Calculated properties

Experiment gives SnCdAs2 (I-42d) a band gap of 0.26 eV (chalcopyrite).
Q: What does hybrid DFT (HSE06) give for chalcopyrite SnCdAs2?
A: The theoretical min. direct gap is 0.28 eV.

As measured, SnCdP2 (I-42d) has a band gap of 1.17 eV (chalcopyrite, 298 K, direct).
Q: What does hybrid DFT (HSE06) give for chalcopyrite SnCdP2 in No. 122?
A: The theoretical min. direct gap is 1.15 eV.

Q: What does hybrid DFT (HSE06) give for Pt2PbI6 in No. 2?
A: The theoretical min. direct gap is 1.72 eV.

Q: What does hybrid DFT (HSE06) give for Zr2BaRaO6 in No. 123?
A: The theoretical min. direct gap is 4.91 eV.

Q: What does hybrid DFT (HSE06) give for ErLiS2 in No. 166 (remark: 4f levels left out)?
A: The theoretical min. direct gap is 3.52 eV.

Q: What does hybrid DFT (HSE06) give for VLi3S4 in No. 121?
A: The theoretical min. direct gap is 2.81 eV.

Task: estimate the DFT (PBE) result for GdCs5Te4 in No. 82.
Answer: theoretical min. direct gap 1.45 eV

Task: estimate the hybrid DFT (HSE06) result for Li6BeMoO6F2 in Fm-3m.
Answer: theoretical min. direct gap 3.75 eV

Task: estimate the PBE0 result for BeP2O6 in C2.
Answer: theoretical min. direct gap 9.18 eV and mass density 2.72 g cm⁻³

Q: What does hybrid DFT (HSE06) give for Cs3Sb7 in No. 161?
A: The theoretical min. direct gap is 1.87 eV.

Q: What does hybrid DFT (HSE06) give for PtHg2I6 in No. 2?
A: The theoretical min. direct gap is 1.34 eV.

Task: estimate the hybrid DFT (HSE06) result for RaLiI3 in No. 221.
Answer: theoretical min. direct gap 3.47 eV

Task: estimate the hybrid DFT (HSE06) result for BiF3 in No. 194.
Answer: theoretical min. direct gap 6.80 eV

Q: What does hybrid DFT (HSE06) give for Ca3AsCl3 in No. 221?
A: The theoretical min. direct gap is 2.76 eV.

Experimentally, BaAg2SnS4 (I222) has a density of 4.99 g/cm³ (orthorhombic, single crystal, X-ray density).
Q: What does hybrid DFT (HSE06) give for BaAg2SnS4 in I222?
A: The theoretical min. direct gap is 2.08 eV, the mass density is 4.85 g cm⁻³ and the signed distance to the hull of all other phases (positive above) is -48 meV atom⁻¹.

Task: estimate the r2SCAN+rVV10 result for CuSeO4·H2O in P-1.
Answer: theoretical min. direct gap 1.28 eV

Q: What does hybrid DFT (HSE06) give for ZrMg2Br6 in No. 156?
A: The theoretical min. direct gap is 1.78 eV.

Q: What does hybrid DFT (HSE06) give for wurtzite-derived Mg2SbN3 in No. 36?
A: The theoretical min. direct gap is 2.73 eV.

Task: estimate the hybrid DFT (HSE06) result for yellow-phase RbSnI3 in Pnma.
Answer: theoretical min. direct gap 1.33 eV

Task: estimate the hybrid DFT (HSE06) result for Tl2TeCl4 in P4/mmm.
Answer: theoretical min. direct gap 2.06 eV

Q: What does r2SCAN+U give for Mn2FeMoO6 in P1?
A: The theoretical min. direct gap is 0.89 eV.

Task: estimate the r2SCANh result for HgBaO2 in No. 12.
Answer: theoretical min. direct gap 4.18 eV, mass density 7.20 g cm⁻³ and signed distance to the hull of all other phases (positive above) 43 meV atom⁻¹

Task: estimate the hybrid DFT (HSE06) result for Mg2SrSb2 in No. 164.
Answer: theoretical min. direct gap 2.21 eV

Q: What does hybrid DFT (HSE06) give for SrSeO4 in Cmcm?
A: The theoretical min. direct gap is 6.33 eV.

Task: estimate the r2SCAN+D4 result for C4H6S6 in C2.
Answer: theoretical min. direct gap 2.33 eV

Q: What does hybrid DFT (HSE06) give for ReI2Cl2 in No. 43?
A: The theoretical min. direct gap is 1.95 eV.

When BaS (Fm-3m) is measured, the smallest direct gap is 3.94 eV (NaCl structure, 2 K, at X).
Q: What does hybrid DFT (HSE06) give for rock-salt BaS?
A: The theoretical min. direct gap is 3.28 eV.

Q: What does hybrid DFT (HSE06) give for SnCsI3 in No. 63?
A: The theoretical min. direct gap is 2.23 eV.

Q: What does hybrid DFT (HSE06) give for In2O2CN2 in No. 10?
A: The theoretical min. direct gap is 3.82 eV.

Q: What does hybrid DFT (HSE06) give for ZnLiKO2 in No. 119?
A: The theoretical min. direct gap is 3.93 eV, the mass density is 3.55 g cm⁻³ and the signed distance to the hull of all other phases (positive above) is 27 meV atom⁻¹.

Q: What does DFT (PBE) give for natisite-type VLi2SiO5?
A: The theoretical min. direct gap is 0.68 eV.

Q: What does hybrid DFT (HSE06) give for Ge2TeSe in R3m?
A: The theoretical min. direct gap is 0.97 eV.